When the N(O) defect in HfO2 (space group Pca2_1) (4-coordinate O site, mean O–Hf bond length 2.18 Å, spin-only moments 0 μB (charge +5) and 1 μB (charge +4), charge +5 in a higher-lying local minimum) is calculated with r2SCAN (remark: it has rearranged away from the named sites; one charge is never the lowest (negative U); an unsure charge correction; one charge would lose its carrier to a band; a lower structure may be missing; such barriers missed their lab check, and real ones can be far lower), the classical barrier to hole trapping by the defect in charge state +4, from configuration-coordinate curves is 0.54 eV.
When S on O's site next to a vacancy of Si in alpha-quartz SiO2 (space group P3221) (in its lowest form at each charge) is calculated with DD-r2SCAN (remark: depends on the cell's size; not checked against measurements), the pressure dependence of the (+2/0) level above EV, d(ET − EV)/dP is -34 meV/GPa and the ∂(E_CBM − ε(+2/0))/∂P is 163 meV/GPa.
We ran DD-RSH-CAM on interstitial W in B-Nb2O5 (space group C2/c) (remark: a lower state may be missing; a further charge may be stable; the guest may have taken a host atom's site; this method missed its lab check) and found that its most positive stable charge state is 6 e.
We ran HSE06 on Sn on Si's site next to Te on Si's site in diamond cubic Si (space group Fd-3m) (charge +1, spin 1/2, about C3v symmetry) (remark: probably depends on the cell's size) and found that its total spin population on the Si atoms is 0.94 electrons, its total spin population on the Sn atoms is 0.04 electrons and its total spin population on the Te atoms is 0.02 electrons.
We ran TASK on r2SCAN geometries on silicon-doped GaAlAs2 (P-4m2) containing 6.8×10²⁰ cm⁻³ of substitutional Si_Ga (6.25% of that sublattice) (periodically doped ordered alloy, neutral impurities, r2SCAN cell parameters from before doping, excluding SOC) (remark: not checked against measurements) and found that its doping-induced energy shift of the bottom level of the split CB edge manifold is -0.217 eV, its spectral weight (split conduction band edge, lowest level) is 39 %, its energy shift on doping of the second-lowest component of the split conduction band minimum is -0.084 eV, its spectral weight of the second-lowest CBM-derived level is 48 %, its ΔE on doping (3rd-lowest sublevel of the split CB edge) is 0.087 eV and its spectral weight of the third-lowest CBM-derived level is 8 %.
We ran HSE06 ΔSCF on r2SCAN+rVV10 geometries on a surface O atom (bonded to H and Al, and to Al of the adsorbate; donating an H bond to O; 0.2 Å above the adsorbate-free surface's top heavy atom) beside the adsorbed product of the step O-AlMe2* + O → O-AlMe(CH2)* + OH (earlier: AlMe3 monomer binds at O-H and loses Me as CH4) on hydroxylated α-Al2O3(0001) surface with 15.3 bridging OH groups per nm² (surface concentration Γ = 0.73 nm⁻²) (remark: its lab check passed, but had no case like this; the product may have lower forms) and found that its binding energy Eb of the oxygen 1s level with respect to the vacuum level of the surface without adsorbates (calibrated to one measured line) is 536.11 eV and its O 1s binding energy shift relative to the substrate peak is 1.96 eV.
We ran r2SCAN on diffusion of the pair of substitutional Mn and a vacancy on Al sites along the (211) twin boundary in θ-CuAl2 (remark: not checked against measurements) and found that its ΔE_seg (reference: same defect in bulk CuAl2, negative = segregation favored) is -0.51 eV.
When the etch step *RuF4 + *F → RuF5(g) (the Ru is an adatom, and takes F from the terrace) on Ru(10-10) whose terrace holds 1.1 F atoms per nm² (0.92 nm^2 surface supercell) is calculated with rev-vdW-DF2//r2SCAN+rVV10 (remark: not checked against measurements; its electronic state is in doubt; other bonds change too; r2SCAN+rVV10's magnetism here may be an artefact), the Ea from the initial state of the path is 1.03 eV and the transition-state energy relative to the adsorbed products is 0.91 eV.